Calculated properties

Formula & Space group & Functional & Elastic tensor component C$_{33}$ [GPa] & Elastic tensor component C$_{44}$ [GPa] & ν$_{VRH}$ & Isotropic aggregate V$_P$ [km/s] & v$_t$ (polycrystal) [km/s] & Debye temperature from elastic constants [K] \\
\hline
Li2BaCaSb2 & P-3m1 & LDA & 68.24 & 33.32 & 0.187 & 4.215 & 2.617 & 290.4 \\
Sc2Ru3Ir & R-3m & HSE06 & 288.3 & 69.17 & 0.365 & 5.493 & 2.531 & 336.5 \\